Relaxed structures from a DFT study of the asymmetric 50.1° grain boundary (2 -3 0)/(-2 8 -7) (Σ39) in fcc Cu

They can include metastable forms and reference structures, such as a clean host or a free molecule. Learned potentials proposed many of the starting structures, and made any amorphous part.

A form of the boundary (Cu185), relaxed in r2SCAN:
185
Lattice="6.6894 0 -0.0002 2.8669 10.3368 -0.0033 -0.269 -0.1395 31.0498" pbc="T T T"
Cu 3.584 5.498 0.241
Cu 4.541 8.954 0.23
Cu 2.63 2.046 0.261
Cu 7.878 6.165 0.733
Cu 6.923 2.716 0.752
Cu 8.847 9.606 0.763
Cu 5.49 6.828 1.224
Cu 4.542 3.367 1.255
Cu 6.45 10.282 1.257
Cu 1.185 0.602 1.71
Cu 2.144 4.039 1.731
Cu 3.106 7.484 1.722
Cu 6.433 4.704 2.241
Cu 7.395 8.163 2.2
Cu 5.508 1.243 2.264
Cu 4.056 5.346 2.711
Cu 5.012 8.814 2.709
Cu 3.132 1.951 2.765
Cu 0.711 2.627 3.234
Cu 8.328 6.03 3.182
Cu 2.637 9.431 3.292
Cu 5.906 6.697 3.704
Cu 5 3.219 3.766
Cu 6.944 10.157 3.775
Cu 1.716 0.517 4.088
Cu 2.636 3.969 4.212
Cu 3.531 7.295 4.192
Cu 7.716 7.989 4.623
Cu 6.068 1.065 4.717
Cu 6.902 4.651 4.745
Cu 4.522 5.283 5.22
Cu 5.318 8.742 5.178
Cu 3.651 1.627 5.493
Cu 1.314 2.567 5.677
Cu 1.987 6.034 5.697
Cu 2.85 8.772 5.979
Cu 5.661 3.067 6.118
Cu 6.163 6.676 6.31
Cu 1.349 0.352 6.382
Cu 3.239 3.907 6.623
Cu 7.194 8.871 6.814
Cu 5.648 0.625 7.036
Cu 7.68 4.419 7.238
Cu 3.591 6.597 7.334
Cu 4.812 8.699 7.626
Cu 3.248 0.496 7.809
Cu 5.468 4.809 7.823
Cu 4.491 2.519 8.092
Cu 7.711 6.747 8.172
Cu 2.395 8.814 8.412
Cu 2.097 2.623 8.578
Cu 0.836 0.545 8.691
Cu 3.405 4.692 8.967
Cu 5.248 6.817 9.117
Cu 6.673 8.855 9.269
Cu 5.155 0.589 9.473
Cu 6.486 2.731 9.457
Cu 7.808 4.791 9.698
Cu 2.799 6.859 9.901
Cu 4.25 8.914 10.101
Cu 2.755 0.675 10.243
Cu 4.106 2.742 10.444
Cu 5.493 4.81 10.514
Cu 7.09 6.898 10.743
Cu 8.539 8.961 10.919
Cu 0.357 0.727 11.086
Cu 1.726 2.811 11.143
Cu 3.141 4.878 11.413
Cu 4.674 6.937 11.576
Cu 6.126 9.016 11.735
Cu 4.653 0.755 11.908
Cu 6.055 2.844 12.015
Cu 7.464 4.916 12.201
Cu 2.275 6.99 12.409
Cu 3.723 9.066 12.565
Cu 2.263 0.817 12.703
Cu 3.662 2.886 12.876
Cu 5.099 4.956 13.035
Cu 6.57 7.034 13.226
Cu 8.011 9.109 13.39
Cu 6.559 0.855 13.541
Cu 1.284 2.933 13.668
Cu 2.715 5.005 13.882
Cu 4.177 7.08 14.054
Cu 5.614 9.16 14.207
Cu 4.166 0.895 14.37
Cu 5.59 2.974 14.512
Cu 7.027 5.048 14.692
Cu 8.473 7.127 14.887
Cu 3.218 9.201 15.037
Cu 1.773 0.945 15.181
Cu 3.2 3.016 15.349
Cu 4.643 5.094 15.525
Cu 6.086 7.172 15.701
Cu 7.513 9.243 15.869
Cu 6.068 0.987 16.013
Cu 0.813 3.061 16.163
Cu 2.26 5.14 16.358
Cu 3.696 7.214 16.538
Cu 5.121 9.293 16.68
Cu 3.672 1.028 16.843
Cu 5.11 3.108 16.996
Cu 6.571 5.183 17.168
Cu 8.002 7.255 17.381
Cu 2.727 9.333 17.509
Cu 1.275 1.078 17.66
Cu 2.717 3.154 17.824
Cu 4.188 5.232 18.015
Cu 5.624 7.302 18.173
Cu 7.024 9.37 18.347
Cu 5.563 1.121 18.485
Cu 7.011 3.198 18.641
Cu 1.822 5.272 18.848
Cu 3.231 7.344 19.034
Cu 4.633 9.432 19.142
Cu 3.16 1.172 19.315
Cu 4.612 3.251 19.474
Cu 6.145 5.31 19.637
Cu 7.56 7.377 19.907
Cu 8.929 9.46 19.964
Cu 0.748 1.227 20.13
Cu 2.197 3.29 20.306
Cu 3.793 5.378 20.535
Cu 5.18 7.446 20.606
Cu 6.531 9.513 20.806
Cu 5.036 1.274 20.948
Cu 6.488 3.328 21.149
Cu 1.478 5.397 21.352
Cu 2.8 7.457 21.593
Cu 4.132 9.599 21.577
Cu 2.613 1.332 21.78
Cu 4.039 3.371 21.933
Cu 5.881 5.496 22.083
Cu 8.451 9.643 22.359
Cu 7.19 7.565 22.471
Cu 6.892 1.374 22.637
Cu 1.575 3.441 22.877
Cu 4.795 7.669 22.958
Cu 3.818 5.378 23.227
Cu 6.039 9.692 23.241
Cu 4.475 1.489 23.423
Cu 5.696 3.591 23.716
Cu 1.606 5.768 23.811
Cu 3.639 9.563 24.014
Cu 2.093 1.317 24.235
Cu 6.048 6.281 24.426
Cu 3.124 3.512 24.74
Cu 7.938 9.836 24.667
Cu 3.625 7.121 24.932
Cu 6.436 1.416 25.07
Cu 7.3 4.154 25.352
Cu 7.972 7.621 25.373
Cu 5.636 8.561 25.557
Cu 4.764 4.905 25.829
Cu 3.968 1.446 25.872
Cu 2.384 5.537 26.305
Cu 3.218 9.123 26.333
Cu 1.57 2.198 26.427
Cu 6.651 6.219 26.837
Cu 5.756 2.892 26.858
Cu 7.571 9.671 26.962
Cu 2.342 0.031 27.274
Cu 3.381 3.491 27.346
Cu 4.286 6.969 27.284
Cu 6.649 0.757 27.758
Cu 8.575 7.561 27.815
Cu 0.959 4.158 27.867
Cu 4.275 1.373 28.34
Cu 5.231 4.841 28.338
Cu 6.154 8.237 28.285
Cu 1.891 2.024 28.85
Cu 2.853 5.484 28.808
Cu 3.778 8.945 28.785
Cu 6.18 2.703 29.328
Cu 7.142 6.149 29.319
Cu 8.102 9.585 29.339
Cu 2.836 -0.095 29.793
Cu 3.797 3.359 29.826
Cu 4.744 6.821 29.795
Cu 0.439 0.582 30.287
Cu 1.408 4.023 30.317
Cu 2.364 7.472 30.298
Cu 4.746 1.234 30.819
Cu 5.702 4.69 30.808
Cu 6.657 8.142 30.788

A form of the boundary (Cu179), relaxed in r2SCAN:
179
Lattice="6.6894 0 0.0018 2.8669 10.3368 -0.0082 0.7425 3.1291 30.0385" pbc="T T T"
Cu 5.497 0.332 0.233
Cu 6.463 3.789 0.237
Cu 7.399 7.208 0.266
Cu 3.106 1.001 0.73
Cu 5.003 7.873 0.748
Cu 4.068 4.446 0.756
Cu 0.726 1.665 1.239
Cu 2.618 8.527 1.24
Cu 1.671 5.111 1.26
Cu 5.024 2.333 1.707
Cu 5.966 5.756 1.723
Cu 6.921 9.208 1.733
Cu 2.626 2.998 2.207
Cu 4.53 9.872 2.233
Cu 3.583 6.409 2.273
Cu 6.947 3.63 2.739
Cu 8.841 10.528 2.68
Cu 7.885 7.104 2.785
Cu 3.561 0.879 3.185
Cu 5.475 7.759 3.203
Cu 4.551 4.298 3.278
Cu 3.069 8.392 3.714
Cu 1.164 1.515 3.76
Cu 2.171 4.992 3.779
Cu 5.456 2.157 4.136
Cu 6.504 5.612 4.123
Cu 7.404 9.146 4.2
Cu 2.999 2.882 4.627
Cu 5.017 9.791 4.7
Cu 4.158 6.25 4.796
Cu 9.192 10.457 5.16
Cu 7.307 3.462 5.272
Cu 6.179 7.624 5.54
Cu 8.458 6.615 5.632
Cu 3.86 0.895 5.724
Cu 3.662 8.374 6.03
Cu 4.85 3.228 6.169
Cu 6.109 5.311 6.422
Cu 1.287 1.085 6.546
Cu 8.116 8.914 6.666
Cu 2.439 3.171 6.96
Cu 3.643 5.254 7.001
Cu 5.923 9.448 7.183
Cu 5.443 1.038 7.503
Cu 4.991 7.182 7.525
Cu 6.736 3.163 7.721
Cu 8.034 5.263 7.872
Cu 2.629 7.315 8.079
Cu 3.85 9.467 8.245
Cu 2.901 1.2 8.39
Cu 4.317 3.233 8.568
Cu 5.664 5.266 8.817
Cu 6.996 7.425 8.816
Cu 8.308 9.485 9.091
Cu 0.46 1.253 9.246
Cu 1.892 3.311 9.402
Cu 3.269 5.375 9.533
Cu 4.605 7.47 9.827
Cu 5.977 9.535 9.827
Cu 4.728 1.278 10.056
Cu 6.18 3.332 10.245
Cu 7.572 5.439 10.372
Cu 2.234 7.517 10.548
Cu 3.642 9.596 10.741
Cu 2.325 1.325 10.886
Cu 3.772 3.399 11.044
Cu 5.17 5.472 11.238
Cu 6.565 7.562 11.358
Cu 7.961 9.638 11.553
Cu 6.606 1.368 11.732
Cu 1.371 3.448 11.875
Cu 2.781 5.529 12.025
Cu 4.171 7.605 12.24
Cu 5.598 9.676 12.359
Cu 4.209 1.418 12.547
Cu 5.657 3.492 12.712
Cu 7.083 5.571 12.857
Cu 8.481 7.65 13.034
Cu 3.216 9.723 13.215
Cu 1.818 1.462 13.367
Cu 3.263 3.542 13.526
Cu 4.685 5.614 13.705
Cu 6.102 7.691 13.852
Cu 7.523 9.767 14.035
Cu 6.111 1.51 14.2
Cu 7.561 3.583 14.354
Cu 2.297 5.662 14.517
Cu 3.708 7.734 14.704
Cu 5.14 9.81 14.849
Cu 6.587 11.888 15.012
Cu 5.167 3.63 15.192
Cu 6.599 5.706 15.337
Cu 8.01 7.778 15.524
Cu 2.746 9.856 15.687
Cu 4.196 11.93 15.841
Cu 2.784 3.673 16.006
Cu 4.206 5.749 16.189
Cu 5.622 7.826 16.336
Cu 7.044 9.898 16.515
Cu 8.489 11.978 16.674
Cu 7.091 3.717 16.826
Cu 1.826 5.789 17.007
Cu 3.225 7.869 17.184
Cu 4.65 9.948 17.329
Cu 6.098 12.022 17.494
Cu 4.709 3.764 17.682
Cu 6.136 5.835 17.801
Cu 7.526 7.911 18.016
Cu 8.936 9.992 18.166
Cu 3.701 12.071 18.309
Cu 2.346 3.802 18.488
Cu 3.742 5.878 18.683
Cu 5.138 7.968 18.803
Cu 6.535 10.041 18.997
Cu 7.982 12.115 19.155
Cu 6.666 3.844 19.3
Cu 8.073 5.923 19.493
Cu 2.735 8.001 19.669
Cu 4.127 10.108 19.796
Cu 5.579 12.162 19.985
Cu 4.33 3.905 20.214
Cu 5.702 5.97 20.214
Cu 7.038 8.065 20.508
Cu 8.415 10.129 20.639
Cu 9.847 12.187 20.795
Cu 2 3.955 20.95
Cu 3.311 6.015 21.225
Cu 4.643 8.174 21.224
Cu 5.99 10.207 21.473
Cu 7.406 12.24 21.651
Cu 6.458 3.973 21.796
Cu 7.678 6.125 21.962
Cu 2.274 8.177 22.169
Cu 3.571 10.277 22.32
Cu 5.316 6.258 22.516
Cu 4.864 12.402 22.538
Cu 4.384 3.992 22.858
Cu 6.664 8.186 23.04
Cu 7.868 10.269 23.081
Cu 2.191 4.526 23.375
Cu 9.02 12.355 23.495
Cu 4.198 8.129 23.619
Cu 5.457 10.212 23.872
Cu 6.645 5.066 24.011
Cu 6.447 12.544 24.317
Cu 1.849 6.825 24.409
Cu 4.128 5.816 24.501
Cu 3 9.978 24.769
Cu 1.115 2.983 24.881
Cu 6.15 7.19 25.245
Cu 5.291 3.649 25.341
Cu 7.308 10.558 25.414
Cu 2.903 4.294 25.841
Cu 3.803 7.827 25.918
Cu 4.851 11.283 25.905
Cu 7.238 5.048 26.327
Cu 8.136 8.448 26.262
Cu 9.143 11.925 26.281
Cu 4.833 5.681 26.838
Cu 5.756 9.142 26.763
Cu 6.746 12.56 26.856
Cu 2.422 6.336 27.256
Cu 3.36 9.81 27.302
Cu 1.466 2.912 27.361
Cu 5.778 3.568 27.808
Cu 6.724 7.031 27.768
Cu 7.681 10.442 27.834
Cu 3.387 4.232 28.308
Cu 4.341 7.684 28.318
Cu 5.283 11.107 28.334
Cu 7.689 4.912 28.801
Cu 8.636 8.329 28.781
Cu 9.581 11.775 28.802
Cu 5.304 5.567 29.293
Cu 6.24 8.994 29.285
Cu 7.201 12.438 29.311
Cu 2.908 6.232 29.775
Cu 3.845 9.651 29.804
Cu 4.81 13.108 29.808
